Computed values

Q: What does transition-state theory on r2SCAN+rVV10 give for the reaction SiMe2(nOct)(NMe2) → SiMe2(nOct)* + NMe2* (SiMe2(nOct)(NMe2) = (dimethylamino)dimethyl(octyl)silane) on bare TiN(100) surface (1.78 nm² cell, gas at 10 Pa) (remark: this method missed its lab check on sticking probabilities; crowded by its periodic images; with estimated vibrations)?
A: The log10 of the prefactor of the reaction from the adsorbed state in s⁻¹ (250 °C) is 12.6 and the log10 of the rate constant of the reaction from the adsorbed state in s⁻¹ (250 °C) is -1.5.